Calculated properties

In the lab, CuI (F-43m) shows a cohesive energy of 123 kcal/mol. In the lab, CuI (marshite, F-43m) shows a formation enthalpy of -67.8 kJ/mol (298 K). In the lab, CuI (zincblende, F-43m) shows a density of 5.686 g/cm³ (300 K, X-ray).
Task: estimate the r2SCAN+rVV10 result for β-CuI (No. 186).
Answer: formation energy relative to the convex hull 28 meV/atom, crystal binding energy relative to isolated atoms 2.96 eV per atom, theoretical density 5.92 g/cm³ and formation energy with SOC -0.150 eV per atom

Task: estimate the r2SCAN result for rhombohedral Ca2Ti7O16 (No. 148) (300 K).
Answer: upper cut-off frequency enclosing 50% of the integrated spectral thermal conductivity κ(ω) 90 cm-1 and upper cut-off frequency enclosing 90% of the integrated spectral thermal conductivity κ(ω) 284 cm-1